Calculated properties

| Compound | Space group | System | Theory | Result |
|---|---|---|---|---|
| AlPO4 | P63mc | +2.4% biaxial strain in the (0001) plane | PBE+D4 | energy relative to the unstrained cell 12.92 meV/atom; mean in-plane stress, positive in tension 4.803 GPa |
| Y3Si6N11 | P4bm | +3% biaxial strain in the (001) plane | r2SCAN | lattice constant a 10.20 Å; lattice constant c 4.797 Å; density 3.925 g/cm³; mean distance to the nearest neighbour 1.828 Å; shortest distance from Si to its first shell of neighbours 1.702 Å; longest distance from Si to its first shell of neighbours 1.772 Å |
| Sc2SeTe2 | - | sheet, +1.2% uniaxial strain in its plane, at right angles to a shortest lattice vector | PBE | hole mass (harmonic mean over directions) 0.193 m_e; energy relative to the unstrained cell 0.686 meV/atom; uniaxial stress, positive in tension 0.812 N/m |
| cubic perovskite barium ruthenate | - | - | SevenNet-l3i5 (machine-learned potential) | formation energy -1.71 eV per atom |